Computed values

Task: estimate the r2SCAN+rVV10 result for YPdAu4 [R3m] (remark: doubtful: it includes the strain energy of another functional's geometry).
Answer: energy of formation -0.6 eV/atom

Task: estimate the AM05 result for In on the Au site (InAu) in ZrAu [P4/nmm] (1 in 16) (remark: doubtful: it includes the strain energy of another functional's geometry).
Answer: substitution energy 0.8 eV

Q: What does r²SCAN give for a neutral vacant Hf site (VHf) (next to 1 Cu and 7 Zn) in Hf6CuZn5 [C2/m] (24-atom cell)?
A: The density of states within about 0.4 eV of the Fermi level is 0.781 states/eV per atom.

Task: estimate the PBEsol result for the (10-10) surface plane of Pd3Ni3Ge2Si [P-62m] (21.5 Å film).
Answer: work function 4.7 eV